Simulation summary

Within r²SCAN molecular dynamics, one impact of a neutral 25 eV Ar atom on reconstructed β-Si3N4(0001) surface, free of adsorbates (impinging along the normal, 0.1 Å off the middle of the widest gap between top atoms, lateral distances 0.24 Å to N sitting 1.7 Å below the top and 1.54 Å to Si sitting 1.9 Å below the top, 0 K slab) (remark: not checked against measurements; one trajectory, not a mean) is found to have a number of substrate bonds left broken of 0.00.